Computed values

NbNa₂RbO₄ (No. 121) by r2SCAN => density ρ 3.57 g/cc, E_hull (compound itself excluded from the hull) 20 meV atom⁻¹, cohesion energy 4.98 eV atom⁻¹